First-principles data

DFT-HSE06 gives YMgRh2Ge2 [P-3m1, #164] a density of states N(E) averaged over approximately EF ± 0.2 eV of 0.339 states/eV per atom.